Simulation summary

ωB97X-D3(BJ) run on gaseous Sb(OH)(OiPr)2⁻, doublet, anion of: hydroxodiisopropoxoantimony finished: Hirshfeld spin population on each isopropoxo ligand = 0.08